| compound | case | theory | remark | result |
|---|---|---|---|---|
| formation of neutral [Cu(HO₂)(OH)(H₂O)₃] and H⁺ from the [Cu(HO₂)(H₂O)₄]⁺ cation in water | ligand, in any protonation state: peroxide | LC-ωPBE-D3(BJ)/SMD//B3LYP-D4 with no outer waters and a literature proton hydration energy | the same calculation in ωB97M-V/SMD missed its lab check; the method's mean absolute error on like measurements is 4.1 log units | negative base-10 logarithm of the acid dissociation constant at 25 °C 9.9 |
| SiH2(NEt2)2 adsorbed on hydroxylated hexagonal La2O3(0001), with 10.0 OH per nm² | coverage 0.83 per nm², intact | r²SCAN+rVV10 | one of several forms of this termination; the surface is metastable, as it has a lower form; a bond of the surface opens | net atoms-in-molecules (Bader) charge on the adsorbate 0.07 e; adsorbate-induced shift of the vacuum level 0.72 eV |